Simulation summary

Se2Te [P-3m1] by HSE06 with spin-orbit coupling => separation of the Weyl points nearest the Fermi level by HSE06 0.00 Å⁻¹, log10 of the conduction electrons per cm³ at 300 K by HSE06 17.0